Simulation summary

B substituting for Cu in cubic As1 Cu3 S4 [P-43m, No. 215] (1/12 substitution) was studied in DFT-PBEsol, where its density of states N(E) averaged over approximately E$_{F}$ ± 0.4 eV equals 0.362 states/eV per atom. Within DFT-PBEsol, the (100) surface of AuAg4In [C2/m] (17.3 Å film) is found to have a calculated band gap of 0.00 eV. The (11-20) surface of SrMgAuAg [R3m] (7.0 Å film) was studied in r2SCAN+SOC (remark: doubtful: it includes the strain energy of another functional's geometry), where its surface energy γ equals 0.78 J/m². Within MACE-MPA-0 (machine-learned potential), a hexagonal Cd2 Dy1(11-20) slab [P6/mmm, No. 191] (4.9 Å slab) is found to have a surface energy γ of 0.80 J/m².